Computed values

With PBEsol, we obtain for VCuTe2 (P2_1/m, no. 11) an average DOS within approximately ±0.2 eV of the Fermi level of 0.281 states/eV per atom, a spin polarization around the Fermi energy of 34.04 % and a highest spin moment of any atom of 1.881 μ_B.
Calculations on MgTcF6 (R-3, no. 148) (at 20 GPa) with PBEsol (remark: doubtful: two programs disagree under PBEsol) yield an average DOS within approximately ±0.2 eV of the Fermi level of 1.789 states/eV per atom.